{"compound": "trigonal PdCu2Tl3F9", "space_group": "P-3m1", "method": "HSE06", "calculated bandgap energy [eV]": 2.69}
{"compound": "tetragonal Al2AuTi2", "space_group": "P4/mbm", "method": "r2SCAN", "average Ti Bader charge [e]": 1.15, "average Au Bader charge [e]": -2.93}
{"compound": "K4GeO4", "space_group": "P-1", "method": "r2SCAN", "C45 [GPa]": -3.5, "C46 [GPa]": -0.8, "C56 [GPa]": -0.1}
{"compound": "triclinic U3Ag2Se8", "space_group": "P-1", "method": "r2SCAN+rVV10", "formation energy per atom [eV atom⁻¹]": -1.02}